{"compound": "Mn substituting for Al at the Σ3 (112)[1-10] symmetric tilt grain boundary in L12 Al3Sc", "system": "1.22 solute atoms per nm²", "method": "DFT (PBEsol)", "local magnetic moment on the Mn solute [μ_B]": 3.27}
{"compound": "[1-10]-axis Σ11 (113) symmetric tilt CSL boundary with manganese solute atoms in body-centred cubic molybdenum", "system": "solute in place of Mo, solute density per area 3.04 nm⁻²", "method": "DFT (PBEsol)", "remark": "the functionals differ on the solute's moment", "local magnetic moment on the Mn solute [μ_B]": 0.00}